{"formula": "Fe2 K3 O4", "sg": "Fdd2, #43", "xc": "DFT (r2SCAN)", "largest spin moment on one atom [μB]": 3.880}
{"formula": "C2 Hf1 Si1", "sg": "Pm, #6", "xc": "PET-OMat-S (machine-learned potential)", "lowest optical phonon at the zone centre (negative if imaginary) [cm⁻¹]": 48.97}
{"formula": "ordered In0.5Ga0.25Al0.25N", "sg": "P3m1, #156", "case": "-1.6% biaxial strain in the (0001) plane", "xc": "DFT-PBEsol", "volume [Å³ per atom]": 12.9}
{"formula": "β-PdCu", "xc": "DFT (r2SCAN)", "bulk modulus [GPa]": 173}